{"formula": "Zr3CrIn2C2", "sg": "P3m1", "xc": "r2SCAN+rVV10", "formation energy from the elements [eV atom⁻¹]": -0.63}
{"formula": "ordered TiP0.5Sb0.5", "sg": "P63/mmc", "xc": "RPA@r2SCAN", "formation energy from the elements [eV atom⁻¹]": -0.96}
{"formula": "SnAl2C", "sg": "R-3m", "xc": "r²SCAN", "formation energy from the elements [eV atom⁻¹]": 0.01}
{"formula": "Cd1 Mg1 Pd1 Zr1", "sg": "F-43m", "xc": "r²SCAN", "formation energy from the elements [eV atom⁻¹]": -0.41}
{"formula": "Be4 Hg3 S6 Se1", "sg": "R3m", "xc": "PBEsol", "formation energy from the elements [eV atom⁻¹]": -0.54}
{"formula": "Mo1 O2 Sn1", "sg": "P3m1", "xc": "MS-B86bl", "remark": "doubtful: it includes the strain energy of another functional's geometry", "formation energy from the elements [eV atom⁻¹]": -0.97}
{"formula": "Ag6 As1 P1 Te8", "sg": "Pm", "xc": "PET-OMAD-S (machine-learned potential)", "formation energy from the elements [eV atom⁻¹]": 0.08}
{"formula": "Al5 Mo1", "sg": "P321", "xc": "AM05", "remark": "doubtful: it includes the strain energy of another functional's geometry", "formation energy from the elements [eV atom⁻¹]": -0.24}
{"formula": "W2V2SSe7", "sg": "P3m1", "xc": "r2SCAN+D3(BJ)", "formation energy from the elements [eV atom⁻¹]": -0.76}
{"formula": "Ag2 Al1 Te4 Zn1", "sg": "Aem2", "xc": "PET-OMat-S (machine-learned potential)", "formation energy from the elements [eV atom⁻¹]": -0.28}
{"formula": "Fe2Al2Si", "sg": "P-3m1", "xc": "mBEEF", "formation energy from the elements [eV atom⁻¹]": -0.20}
{"formula": "PdIr6Sn4", "sg": "P3m1", "xc": "RPA@r2SCAN", "remark": "doubtful: it includes the strain energy of another functional's geometry", "formation energy from the elements [eV atom⁻¹]": -0.06}
{"formula": "CTe2", "sg": "P42/mnm", "xc": "SCAN+rVV10", "formation energy from the elements [eV atom⁻¹]": 1.23}
{"formula": "Ag9 In1 Sn2", "sg": "P-6m2", "xc": "PBEsol", "formation energy from the elements [eV atom⁻¹]": 0.06}
{"formula": "C2 Co1 Ti1", "sg": "P4/nmm", "xc": "r²SCAN", "formation energy from the elements [eV atom⁻¹]": -0.26}
{"formula": "Se7 Si2 Y2", "sg": "C2/m", "xc": "PBEsol", "formation energy from the elements [eV atom⁻¹]": -0.89}
{"formula": "Hf1 S2 Se4 Zr2", "sg": "P3m1", "xc": "LAK", "remark": "doubtful: it includes the strain energy of another functional's geometry", "formation energy from the elements [eV atom⁻¹]": -1.59}
{"formula": "Pd1 Pt1 Si2", "sg": "R3m", "xc": "HSE06", "remark": "doubtful: it includes the strain energy of another functional's geometry", "formation energy from the elements [eV atom⁻¹]": -0.38}
{"formula": "Al2 C2 Cr3 Hf1", "sg": "P3m1", "xc": "HSE06", "formation energy from the elements [eV atom⁻¹]": 0.15}
{"formula": "Ag1 Bi1 Sr2", "sg": "P4/mmm", "case": "initially P4/mmm, polymorph 1", "xc": "PBEsol", "formation energy from the elements [eV atom⁻¹]": -0.53}
{"formula": "BaSrAu2Si2", "sg": "P-6m2", "xc": "OFR2", "remark": "doubtful: it includes the strain energy of another functional's geometry", "formation energy from the elements [eV atom⁻¹]": -0.66}
{"formula": "MgB2Te4", "sg": "I4/m", "xc": "r²SCAN", "formation energy from the elements [eV atom⁻¹]": -0.01}
{"formula": "Al4NAs2Sb", "sg": "R3m", "xc": "PBEsol", "formation energy from the elements [eV atom⁻¹]": -0.24}
{"formula": "Ca1 Cu2 Ge1 Se4", "sg": "I-42m", "xc": "r2SCAN+D3(BJ)", "remark": "doubtful: it includes the strain energy of another functional's geometry", "formation energy from the elements [eV atom⁻¹]": -0.71}
{"formula": "Al1 K1 Te2", "sg": "C2/c", "xc": "r²SCAN", "formation energy from the elements [eV atom⁻¹]": -0.95}
{"formula": "C1 I1 N1", "sg": "Pmmn", "xc": "LDA", "formation energy from the elements [eV atom⁻¹]": 0.46, "observed": "C1 I1 N1 (R3m): formation enthalpy = 169 kJ/mol (298 K)"}
{"formula": "Hg2 Mg3 Pd4", "sg": "P-3m1", "xc": "LDA", "remark": "doubtful: it includes the strain energy of another functional's geometry", "formation energy from the elements [eV atom⁻¹]": -0.60}
{"formula": "Fe2 P4 Rh1 Ru1", "sg": "Pm", "xc": "LAK", "remark": "doubtful: it includes the strain energy of another functional's geometry", "formation energy from the elements [eV atom⁻¹]": -0.33}
{"formula": "Ga1 Pt2 Si1 Zn4", "sg": "P-6", "xc": "TM", "remark": "doubtful: it includes the strain energy of another functional's geometry", "formation energy from the elements [eV atom⁻¹]": -0.39}
{"formula": "C1 Cr2 Ni2", "sg": "R-3m", "xc": "MACE-MPA-0 (machine-learned potential)", "formation energy from the elements [eV atom⁻¹]": 0.04}
{"formula": "C1 Sc2 Sn1 Y1", "sg": "P4/mmm", "xc": "r²SCAN", "formation energy from the elements [eV atom⁻¹]": -0.88}
{"formula": "Hf4Zr4CN", "sg": "C2/m", "xc": "PET-OMat-S (machine-learned potential)", "formation energy from the elements [eV atom⁻¹]": -0.58}